| crystal | space group | functional | result |
|---|---|---|---|
| TmAgSn | P-62m | r2SCAN | unscreened free-electron (Drude) plasma energy 1.74 eV; minimum Drude plasma frequency over polarization directions 1.41 eV; energy of the lowest plasmon mode 13.61 eV; absorptance averaged over the solar spectrum in the opaque limit 50 %; light transmittance τ_v of a 10 nm layer 21 %; spectral width of the hyperbolic regime 0.00 eV |
| BaCu4Ga2 | I4/mcm, #140 | r2SCAN | unscreened free-electron (Drude) plasma energy 4.35 eV; minimum Drude plasma frequency over polarization directions 4.14 eV; energy of the lowest plasmon mode 2.00 eV; width of the transparent region above the plasmon frequency 0.00 eV; plasmonic quality factor −ε_1/ε_2 at 633 nm 0.52; absorptance averaged over the solar spectrum in the opaque limit 36 % |